Calculations on the Li_Y[0] defect in Li2LaYTe4 in P2/m (32-atom cell) with r2SCAN (remark: doubtful: the moment doesn't fit the electron count, so bands are partly filled on this k-mesh) yield a net spin magnetic moment per cell of 0.987 Bohr magnetons and a maximum local spin moment of 0.116 Bohr magnetons.

Calculations on the Be_Pt defect in orthorhombic platinum monosilicide (1 in 16) with r2SCAN yield a lattice parameter a of 5.543 Å, a unit cell dimension b of 3.616 Å, a length of lattice vector c of 5.961 Å, an average distance from the dopant site to its 10 nearest neighbors of 2.617 Å and a change in average atomic volume of -0.918 %.

With PBEsol, we obtain for the (0 1 0) surface of ordered Sn0.25Ge0.75Se0.75Te0.25 in Cm (6.1 Å film) an E_vac − E_CBM of 4.21 eV.

With PBEsol, we obtain for the (11-20) surface of V4GaGeC2 in P-6m2 (5.9 Å film) a density of states N(E) averaged over approximately EF ± 0.2 eV of 0.868 states/eV per atom.